With r²SCAN+rVV10, we obtain for NaOsCl6 (space group P42/m) a field gradient Vzz (Na) of 0.45 ×10²¹ V/m², a field gradient's asymmetry (Na) of 0.01, a quadrupole coupling size (Na) of 1.14 MHz and a highest NQR line (Na) of 0.572 MHz.

Calculations on C6H11O5N (space group P1) with r²SCAN+rVV10 yield a field gradient Vzz (N) of -2.63 ×10²¹ V/m², a field gradient's asymmetry (N) of 0.97, a quadrupole coupling size (N) of 1.30 MHz and a highest NQR line (N) of 1.29 MHz.

With r2SCAN meta-GGA, we obtain for CGaTi2V (space group P4/mmm, No. 123) a field gradient Vzz (Ti) of -12.1 ×10²¹ V/m², a field gradient's asymmetry (Ti) of 0.12, a quadrupole coupling size (Ti) of 72.4 MHz, a highest NQR line (Ti) of 15.5 MHz, a field gradient Vzz (V) of -14.3 ×10²¹ V/m² and a field gradient's asymmetry (V) of 0.00.

With r2SCAN meta-GGA, we obtain for AgAl3Sr3 (space group C2/m, No. 12) a field gradient Vzz (Ag) of 5.47 ×10²¹ V/m² and a field gradient's asymmetry (Ag) of 0.54.

With r2SCAN meta-GGA, we obtain for Fe3PdSb8 (space group P2/m) a field gradient Vzz (Pd) of -3.99 ×10²¹ V/m², a field gradient's asymmetry (Pd) of 0.91, a quadrupole coupling size (Pd) of 63.7 MHz and a highest NQR line (Pd) of 17.1 MHz.

With r²SCAN+U, we obtain for F6K2MoTl (space group P2_1/c, No. 14) a field gradient Vzz (Mo) of 0.89 ×10²¹ V/m², a field gradient's asymmetry (Mo) of 0.39, a quadrupole coupling size (Mo) of 0.473 MHz and a highest NQR line (Mo) of 0.138 MHz.

With r²SCAN+U, we obtain for Mn2O15P5 (space group P2/c, No. 13) a field gradient Vzz (Mn) of 1.55 ×10²¹ V/m², a field gradient's asymmetry (Mn) of 0.91, a quadrupole coupling size (Mn) of 12.4 MHz and a highest NQR line (Mn) of 3.32 MHz.

With r2SCAN meta-GGA, we obtain for In3IrPd2Y3 (space group P-62m, No. 189) a field gradient Vzz (Y) of -1.27 ×10²¹ V/m², a field gradient's asymmetry (Y) of 0.33, a field gradient Vzz (Pd) of 11.9 ×10²¹ V/m², a field gradient's asymmetry (Pd) of 0.00, a quadrupole coupling size (Pd) of 189 MHz and a highest NQR line (Pd) of 56.8 MHz.

Calculations on CaPtIn5 (space group P4/mmm) with r2SCAN meta-GGA yield a field gradient Vzz (Ca) of 0.51 ×10²¹ V/m², a field gradient's asymmetry (Ca) of 0.00, a quadrupole coupling size (Ca) of 0.502 MHz and a highest NQR line (Ca) of 0.108 MHz.

With r2SCAN meta-GGA, we obtain for LiLaPH (space group P4/nmm) a field gradient Vzz (Li) of -0.032 ×10²¹ V/m², a field gradient's asymmetry (Li) of 0.00, a quadrupole coupling size (Li) of 0.031 MHz, a highest NQR line (Li) of 0.015 MHz, a field gradient Vzz (La) of 11.7 ×10²¹ V/m² and a field gradient's asymmetry (La) of 0.00.

Calculations on Cl4I2Rb2Th (space group I4/mmm, No. 139) with r²SCAN+rVV10 yield a field gradient Vzz (Cl) of 0.45 ×10²¹ V/m², a field gradient's asymmetry (Cl) of 0.99, a quadrupole coupling size (Cl) of 0.893 MHz and a highest NQR line (Cl) of 0.515 MHz.

With r2SCAN meta-GGA, we obtain for MgO12Pb4Ti2W (space group I4/mmm, No. 139) a field gradient Vzz (Ti) of -0.94 ×10²¹ V/m², a field gradient's asymmetry (Ti) of 0.00, a quadrupole coupling size (Ti) of 5.64 MHz, a highest NQR line (Ti) of 1.21 MHz, a field gradient Vzz (W) of 20.6 ×10²¹ V/m² and a field gradient's asymmetry (W) of 0.00.

Calculations on Ag7Zn (space group Fm-3m, No. 225) with r2SCAN meta-GGA yield a field gradient Vzz (Zn) of 0.00 ×10²¹ V/m².

With r2SCAN meta-GGA, we obtain for Ba2Ga3Pd5 (space group Ibam, No. 72) a field gradient Vzz (Ba) of -4.44 ×10²¹ V/m², a field gradient's asymmetry (Ba) of 0.27, a quadrupole coupling size (Ba) of 25.3 MHz and a highest NQR line (Ba) of 12.8 MHz.

Calculations on La4IrAsS2 (space group P2/m) with r²SCAN+rVV10 yield a field gradient Vzz (As) of -3.32 ×10²¹ V/m², a field gradient's asymmetry (As) of 0.93, a quadrupole coupling size (As) of 24.9 MHz and a highest NQR line (As) of 14.1 MHz.

Calculations on La3Mg2In3 (space group Immm) with r2SCAN meta-GGA yield a field gradient Vzz (Mg) of -0.26 ×10²¹ V/m², a field gradient's asymmetry (Mg) of 0.07, a quadrupole coupling size (Mg) of 1.25 MHz and a highest NQR line (Mg) of 0.374 MHz.

Calculations on In6LaSc5 (space group Immm, No. 71) with r2SCAN meta-GGA yield a field gradient Vzz (La) of 2.07 ×10²¹ V/m², a field gradient's asymmetry (La) of 0.48, a quadrupole coupling size (La) of 10.3 MHz and a highest NQR line (La) of 2.16 MHz.

Calculations on AgBa4Zn (space group P4/mmm, No. 123) with r²SCAN+rVV10 yield a field gradient Vzz (Ag) of 1.49 ×10²¹ V/m², a field gradient's asymmetry (Ag) of 0.00, a field gradient Vzz (Zn) of 1.25 ×10²¹ V/m², a field gradient's asymmetry (Zn) of 0.00, a quadrupole coupling size (Zn) of 3.69 MHz and a highest NQR line (Zn) of 1.11 MHz.

With r²SCAN+rVV10, we obtain for CaI2·2H2O (space group C2/m) a field gradient Vzz (I) of 8.09 ×10²¹ V/m², a field gradient's asymmetry (I) of 0.69, a quadrupole coupling size (I) of 135 MHz and a highest NQR line (I) of 37.5 MHz.

Calculations on AtAu5Cs8 (space group I-4, No. 82) with r2SCAN meta-GGA yield a field gradient Vzz (At) of 3.16 ×10²¹ V/m² and a field gradient's asymmetry (At) of 0.00.

Calculations on CoCuF4 (space group Cmmm, No. 65) with r²SCAN+U yield a field gradient Vzz (Cu) of 26.5 ×10²¹ V/m², a field gradient's asymmetry (Cu) of 0.24, a quadrupole coupling size (Cu) of 141 MHz, a highest NQR line (Cu) of 71.3 MHz, a field gradient Vzz (Co) of -9.21 ×10²¹ V/m² and a field gradient's asymmetry (Co) of 0.43.

Calculations on AgLaSn (space group P-6m2, No. 187) with r2SCAN meta-GGA yield a field gradient Vzz (Sn) of 7.66 ×10²¹ V/m² and a field gradient's asymmetry (Sn) of 0.00.

With r²SCAN+rVV10, we obtain for SbScSeY (space group R3m, No. 160) a field gradient Vzz (Sb) of -0.57 ×10²¹ V/m², a field gradient's asymmetry (Sb) of 0.00, a quadrupole coupling size (Sb) of 7.45 MHz, a highest NQR line (Sb) of 2.23 MHz, a field gradient Vzz (Se) of -1.97 ×10²¹ V/m² and a field gradient's asymmetry (Se) of 0.00.

With r2SCAN meta-GGA, we obtain for NdPtSi (space group I4_1md, No. 109) a field gradient Vzz (Si) of 1.65 ×10²¹ V/m² and a field gradient's asymmetry (Si) of 0.40.

Calculations on K2GdCl5 (space group Pnma) with r²SCAN+rVV10 yield a field gradient Vzz (K) of -0.88 ×10²¹ V/m², a field gradient's asymmetry (K) of 0.96, a quadrupole coupling size (K) of 1.28 MHz, a highest NQR line (K) of 0.733 MHz, a field gradient Vzz (Gd) of -7.64 ×10²¹ V/m² and a field gradient's asymmetry (Gd) of 0.49.

With r²SCAN+rVV10, we obtain for Br4Ca4Si (space group C2/m, No. 12) a field gradient Vzz (Si) of 0.76 ×10²¹ V/m² and a field gradient's asymmetry (Si) of 0.57.

With r2SCAN meta-GGA, we obtain for La2Ir4ZnSb3 (space group P-4m2) a field gradient Vzz (La) of 4.96 ×10²¹ V/m², a field gradient's asymmetry (La) of 0.00, a quadrupole coupling size (La) of 24.7 MHz, a highest NQR line (La) of 5.29 MHz, a field gradient Vzz (Zn) of -0.30 ×10²¹ V/m² and a field gradient's asymmetry (Zn) of 0.00.

Calculations on Ca5Sn3F (space group I4/mcm) with r2SCAN meta-GGA yield a field gradient Vzz (F) of 0.60 ×10²¹ V/m² and a field gradient's asymmetry (F) of 0.00.

With r²SCAN+rVV10, we obtain for CaAl2Te4 (space group P4/nbm) a field gradient Vzz (Ca) of 0.76 ×10²¹ V/m², a field gradient's asymmetry (Ca) of 0.00, a quadrupole coupling size (Ca) of 0.753 MHz, a highest NQR line (Ca) of 0.161 MHz, a field gradient Vzz (Te) of -22.6 ×10²¹ V/m² and a field gradient's asymmetry (Te) of 0.53.

Calculations on Ce2Ni3BeSi4 (space group P-4m2) with r2SCAN meta-GGA yield a field gradient Vzz (Be) of -0.26 ×10²¹ V/m², a field gradient's asymmetry (Be) of 0.00, a quadrupole coupling size (Be) of 0.335 MHz and a highest NQR line (Be) of 0.168 MHz.

Calculations on KAg2Cl3 (space group Cmcm) with r²SCAN+rVV10 yield a field gradient Vzz (K) of -1.25 ×10²¹ V/m², a field gradient's asymmetry (K) of 0.65, a quadrupole coupling size (K) of 1.82 MHz, a highest NQR line (K) of 0.974 MHz, a field gradient Vzz (Ag) of -6.30 ×10²¹ V/m² and a field gradient's asymmetry (Ag) of 0.73.

Calculations on InO9Ta3 (space group Pnma, No. 62) with r2SCAN meta-GGA yield a field gradient Vzz (In) of 6.86 ×10²¹ V/m², a field gradient's asymmetry (In) of 0.44, a quadrupole coupling size (In) of 128 MHz and a highest NQR line (In) of 21.0 MHz.